DFT results

HSE predicts that ordered MgS<sub>0.5</sub>Se<sub>0.25</sub>Te<sub>0.25</sub> (Amm2) has a mean electron mass of 0.26 electron masses.
r²SCAN gives Fr2CsRbPt2H4 (Amm2) a mean electron mass of 0.46 electron masses.
r²SCAN predicts that lithium scandium tin oxide (LiScSn<sub>2</sub>O<sub>6</sub>) (R3) has a mean electron mass of 0.42 electron masses.
GGA-PBEsol gives Ca<sub>2</sub>BN<sub>2</sub>H (R-3m) a mean electron mass of 1.55 electron masses.
r²SCAN predicts that yttrium silver telluride (YAgTe<sub>2</sub>) (P2/m) has a mean electron mass of 0.39 electron masses.
r²SCAN predicts that Ga4NAs2Sb (I-42m) has a mean electron mass of 0.05 electron masses.
v2-sregTM predicts that strontium indium tin oxide (SrIn<sub>2</sub>SnO<sub>6</sub>) (R3) has a mean electron mass of 0.24 electron masses.
r²SCAN gives GaAl<sub>2</sub>As<sub>2</sub>Bi (I-4m2) a mean electron mass of 0.05 electron masses.